Computed values

crystal & symmetry & case & theory & remark & energy per atom referenced to the Fmm2-ordered phase with 100% unlike pairs [meV/atom] \\
\hline
Zn$_2$Au$_3$Cu$_3$Ba$_8$ & Fmm2 & Fmm2 ordered phase, 25% dissimilar pairs & SG4 & doubtful: it includes the strain energy of another functional's geometry & -1.919 \\